GGA-PBEsol run on ordered In0.8Ga0.2P0.6As0.4 (space group Imm2, orthorhombic), +2% biaxial (001) strain at constant perpendicular cell length finished: strain energy E_s = 8.391 meV per atom, average in-plane normal stress (+ tensile, − compressive) = 2.578 GPa
GGA-PBEsol run on ZnAl2SnN4 (space group Pm), -1% biaxial strain in the (001) plane finished: strain energy E_s = 2.826 meV per atom, average in-plane normal stress (+ tensile, − compressive) = -3.443 GPa
r²SCAN run on Sn4Ge2Se3Te3 (space group P2/m), -1% biaxial strain in the (001) plane finished: strain energy E_s = 1.503 meV per atom, average in-plane normal stress (+ tensile, − compressive) = -0.822 GPa
r²SCAN run on Cd2Mg3S3Se2 (space group Imm2), +1.6% biaxial strain in the (010) plane, other dimensions held finished: strain energy E_s = 4.606 meV per atom, average in-plane normal stress (+ tensile, − compressive) = 1.931 GPa